Computed values

| compound | system | theory | remark | result |
|---|---|---|---|---|
| a-In–Ga–Zn–O with cation ratio In:Ga:Zn = 1:2:1 | 18 In atoms, pristine structure from quench run 6 | r2SCAN meta-GGA | not checked against measurements; a learned potential made the glass | mean initial-state ΔEB(In 1s) for the 8 sites with In–O coordination number 5 (zero at the mean of all In sites) 0.13 eV; mean initial-state ΔEB(In 1s) for the 9 sites with In–O coordination number 6 (zero at the mean of all In sites) -0.09 eV |
| amorphous In-Ga oxide (In:Ga = 1:1) | 36 In atoms, defect-free, quenched sample 8 | r2SCAN meta-GGA | not checked against measurements; a learned potential made the glass | mean initial-state ΔEB(In 1s) for the 17 sites with In–O coordination number 5 (zero at the mean of all In sites) 0.08 eV; mean initial-state ΔEB(In 1s) for the 18 sites with In–O coordination number 6 (zero at the mean of all In sites) -0.07 eV |